Computed values

According to PET-OMat-S (machine-learned potential), In7P2As3Sb2 (space group R3m) (-2.25% uniaxial strain along [1-100], other dimensions held) has a strain energy per atom of 3.951 meV/atom and a uniaxial stress (tension positive) of -1.844 GPa.
According to GGA-PBEsol, ordered Si0.5Ge0.5 (space group P21, #4) (uniaxial [100] strain of -3%) has a strain energy per atom of 9.509 meV/atom and a uniaxial stress (tension positive) of -5.398 GPa.
According to GGA-PBEsol, yttrium scandium indium nitride (YSc2InN4) (space group I-4m2, #119) ((001) in-plane biaxial strain of -2.4%) has a strain energy per atom of 18.53 meV/atom and an average in-plane stress (tensile positive) of -10.39 GPa.
According to r²SCAN, ZnCu2GeS3Te (space group Cm, #8) ([001]–[010] shear strain: +1.5%) has a strain energy per atom of 0.549 meV/atom and a τ of 0.576 GPa.